Computed values

Q: What does transition-state theory on optB88-vdW//r²SCAN+rVV10 give for trimethylgallium adsorbed on a full inhibitor layer of aniline (bound by aniline + OH* → C6H6N* + H2O; 4.2 per nm²), less one molecule per cell, on amorphous HfO₂ with 6.7 OH per 100 Å² of surface (in-plane cell area 1.19 nm², pressure of the gas 10 Pa) (remark: not checked against measurements; one patch of a glass that a learned potential made; with estimated vibrations)?
A: The log10 of the equilibrium fractional coverage by the intact molecule, ignoring reactions (250 °C) is -5.1.

Task: estimate the transition-state theory on HSE06-D3(BJ)//r²SCAN+rVV10 result for (cyclopentadienyl)tris(dimethylamido)hafnium adsorbed on a full inhibitor layer of octylphosphonic acid (bound by OctPO3H2 + OH* → PC8H18O3* + H2O; 4.1 per nm²), less one molecule per cell, on amorphous SiO2 with 4.1 OH per nm² (1.45 nm² cell, gas at 10 Pa) (remark: not checked against measurements; one patch of a glass that a learned potential made; the reference layer relaxed to a lower form; the slab has a lower form; with estimated vibrations).
Answer: log10 of the equilibrium fractional coverage by the intact molecule, ignoring reactions (250 °C) -8.4

Task: estimate the transition-state theory on rev-vdW-DF2//r²SCAN+rVV10 result for MoCl5 adsorbed on a full inhibitor layer of butanethiol (bound by BuSH → C4H9S* + ½ H2; 6.1 per nm²) on clean (110) surface of tungsten (in-plane cell area 1.48 nm², pressure of the gas 10 Pa) (remark: not checked against measurements; each molecule is taken to wait as the bound ion; the adsorbed precursor is ionized, so this holds only at about one per cell; with estimated vibrations).
Answer: log10 of the equilibrium fractional coverage by the intact molecule, ignoring reactions (400 °C) -4.0

Q: What does transition-state theory on rev-vdW-DF2//r²SCAN+rVV10 give for tricarbonyl(cycloheptatriene)molybdenum adsorbed on a full inhibitor layer of aniline (bound by aniline → C6H6N* + ½ H2; 4.5 per nm²) on clean TiN(100) surface (in-plane cell area 1.78 nm², pressure of the gas 10 Pa) (remark: not checked against measurements; with estimated vibrations)?
A: The log10 of the equilibrium fractional coverage by the intact molecule, ignoring reactions (250 °C) is -10.6.